{"formula": "wz-AlN with O impurities on 6.25% of anion lattice sites, compensated by vacancies on 2.08% of cation lattice sites", "case": "Al47N45O3 periodic cell, no epitaxial constraint, relaxed lattice", "xc": "LDA", "remark": "the same calculation in r2SCAN+rVV10 missed its lab check", "piezoelectric coupling coefficient k_t^2 [%]": 7.9}
{"formula": "wurtzite GaN with 33.3% La on the cation sublattice", "case": "(0001) film, 0% biaxial strain, one Ga32La16N48 SQS", "xc": "LDA", "remark": "not checked against measurements", "piezoelectric coupling coefficient k_t^2 [%]": 3.3}
{"formula": "wurtzite Zn0.67Mg0.33O with Al on 4.17% of the cation sites and compensating vacancies on 2.08% of the cation sites", "case": "stress-free, one quasi-random Zn29Mg16Al2O48 cell", "xc": "r2SCAN", "remark": "not checked against measurements", "piezoelectric coupling coefficient k_t^2 [%]": 12.7}
{"formula": "(Ca, Ti)-codoped w-GaN with Ca on 16.7% and Ti on 16.7% of cation sites", "case": "zero pressure, one Ga32Ca8Ti8N48 SQS", "xc": "r2SCAN", "remark": "not checked against measurements", "piezoelectric coupling coefficient k_t^2 [%]": 3.5}
{"formula": "(Li, Zr)-codoped w-GaN with Li on 4.17% and Zr on 8.33% of cation sites", "case": "zero pressure, one Ga42Zr4Li2N48 SQS", "xc": "r2SCAN", "remark": "not checked against measurements", "piezoelectric coupling coefficient k_t^2 [%]": 2.9}
{"formula": "(Zn, Zr)-codoped w-AlN with Zn on 8.33% and Zr on 8.33% of cation sites", "case": "(0001) film, -3% biaxial strain, one Al40Zn4Zr4N48 SQS", "xc": "r2SCAN", "remark": "the same calculation in r2SCAN+rVV10 missed its lab check", "piezoelectric coupling coefficient k_t^2 [%]": 3.5}
{"formula": "wurtzite AlN with Zn on 25% of the cation sites and Ti on 25% of the cation sites", "case": "stress-free, one quasi-random Al24Zn12Ti12N48 cell", "xc": "r2SCAN+rVV10", "remark": "this method missed its lab check", "piezoelectric coupling coefficient k_t^2 [%]": 7.5}
{"formula": "(Ca, Zr)-codoped w-AlN with Ca on 16.7% and Zr on 16.7% of cation sites", "case": "(0001) film, -1% biaxial strain, one Al32Ca8Zr8N48 SQS", "xc": "r2SCAN", "remark": "the same calculation in r2SCAN+rVV10 missed its lab check", "piezoelectric coupling coefficient k_t^2 [%]": 7.4}
{"formula": "wurtzite AlN with Lu on 8.33% of the cation sites", "case": "(0001) film at -3% biaxial strain, one quasi-random Al44Lu4N48 cell", "xc": "PBEsol", "remark": "the same calculation in r2SCAN+rVV10 missed its lab check", "piezoelectric coupling coefficient k_t^2 [%]": 3.6}
{"formula": "(Li, Ta)-codoped w-AlN with Li on 8.33% and Ta on 8.33% of cation sites", "case": "zero pressure, one Al40Li4Ta4N48 SQS", "xc": "r2SCAN+rVV10", "remark": "this method missed its lab check", "piezoelectric coupling coefficient k_t^2 [%]": 14.4}
{"formula": "wurtzite ZnO with Li on 4.17% of the cation sites and B on 4.17% of the cation sites", "case": "stress-free, one quasi-random Zn44Li2B2O48 cell", "xc": "PBEsol", "remark": "not checked against measurements", "piezoelectric coupling coefficient k_t^2 [%]": 6.5}
{"formula": "(Mg, Ti)-codoped w-AlN with Mg on 16.7% and Ti on 16.7% of cation sites", "case": "zero pressure, one Al32Mg8Ti8N48 SQS", "xc": "PBEsol", "remark": "the same calculation in r2SCAN+rVV10 missed its lab check", "piezoelectric coupling coefficient k_t^2 [%]": 13.0}
{"formula": "(Mg, Si)-codoped w-AlN with Mg on 16.7% and Si on 16.7% of cation sites", "case": "(0001) film, +1% biaxial strain, one Al32Mg8Si8N48 SQS", "xc": "LDA", "remark": "the same calculation in r2SCAN+rVV10 missed its lab check", "piezoelectric coupling coefficient k_t^2 [%]": 10.6}
{"formula": "wurtzite ZnO with 66.7% Mg on the cation sublattice", "case": "zero pressure, one Mg32Zn16O48 SQS", "xc": "r2SCAN", "remark": "not checked against measurements", "piezoelectric coupling coefficient k_t^2 [%]": 18.7}
{"formula": "wurtzite ZnO doped with Na on 4.17% of cation sites and charge-compensated by vacancies on 2.08% of the O sites", "case": "zero pressure, one Zn46Na2O47 SQS", "xc": "HSE06", "remark": "not checked against measurements", "piezoelectric coupling coefficient k_t^2 [%]": 7.9}
{"formula": "wurtzite AlN with 50% Ga on the cation sublattice", "case": "zero pressure, one Al24Ga24N48 SQS", "xc": "HSE06", "remark": "the same calculation in r2SCAN+rVV10 missed its lab check", "piezoelectric coupling coefficient k_t^2 [%]": 3.3}